Computed values

crystal & space group & functional & remark & result \\
\hline
Ga4Al3P3Sb4 & R3m & MACE-MPA-0 (machine-learned potential) & - & shear modulus (Hill average) 28.64 GPa; Young's modulus (Hill average) 73.95 GPa; elastic constant C11 100.5 GPa; elastic constant C12 40.01 GPa; elastic constant C13 33.03 GPa; elastic constant C33 117.6 GPa \\
SrMgO2 & P3121 & rigid-ion Morse (force field) & - & shear modulus (Hill average) 21.07 GPa; Young's modulus (Hill average) 58.00 GPa; elastic constant C11 118.2 GPa; elastic constant C12 79.53 GPa; elastic constant C13 56.88 GPa; elastic constant C33 95.12 GPa \\
CsTiSe$_2$ & C2/c & SevenNet-0 (machine-learned potential) & - & shear modulus (Hill average) 5.09 GPa; Young's modulus (Hill average) 13.30 GPa; highest zone-centre vibration of the computed cell 319.1 cm⁻¹; Poisson's ratio (Hill average) 0.307; longitudinal speed of sound in a polycrystal 2.208 km/s; transverse speed of sound in a polycrystal 1.164 km/s \\
Lu$_8$O$_8$H$_3$F$_5$ & R3m & SevenNet-l3i5 (machine-learned potential) & - & shear modulus (Hill average) 58.14 GPa; Young's modulus (Hill average) 152.3 GPa; highest zone-centre vibration of the computed cell 1114 cm⁻¹; energy of mixing from LuOF and LuOH in the R-3m structure 38.04 meV/atom; Poisson's ratio (Hill average) 0.310; longitudinal speed of sound in a polycrystal 4.804 km/s \\
IrRhPd & P-3m1 & PET-OMat-S (machine-learned potential) & - & shear modulus (Hill average) 109.3 GPa; Young's modulus (Hill average) 283.5 GPa; elastic constant C11 431.3 GPa; elastic constant C12 161.0 GPa; elastic constant C13 127.6 GPa; elastic constant C33 404.8 GPa \\
CsFeS$_2$O$_8$ & P-3 & PET-OMat-S (machine-learned potential) & not the ground state & shear modulus (Hill average) 20.72 GPa; Young's modulus (Hill average) 48.77 GPa; elastic constant C11 66.00 GPa; elastic constant C12 3.24 GPa; elastic constant C13 15.30 GPa; elastic constant C33 32.85 GPa \\
BePbSb$_2$ & I-42d & PET-OMAD-S (machine-learned potential) & - & shear modulus (Hill average) 21.04 GPa; Young's modulus (Hill average) 54.85 GPa; elastic constant C11 64.45 GPa; elastic constant C12 38.40 GPa; elastic constant C13 36.71 GPa; elastic constant C33 65.51 GPa \\
Al$_3$GaBP$_5$ & Cm & MACE-MPA-0 (machine-learned potential) & - & shear modulus (Hill average) 44.57 GPa; Young's modulus (Hill average) 115.1 GPa; highest zone-centre vibration of the computed cell 518.1 cm⁻¹; energy of mixing from Al3B2P5 and Al3Ga2P5 in the Imm2 structure 25.32 meV/atom; Poisson's ratio (Hill average) 0.291; Vickers hardness (empirical estimate) 6.731 GPa \\